Calculated properties

## TiNiAs₂ [Pnma]
r²SCAN results
3d-projected local density of states at the Fermi level per eV per titanium atom: 0.88
3d-projected local density of states at the Fermi level per eV per nickel atom: 0.50
4s-projected local density of states at the Fermi level per eV per arsenic atom: 0.019
4p-projected local density of states at the Fermi level per eV per arsenic atom: 0.23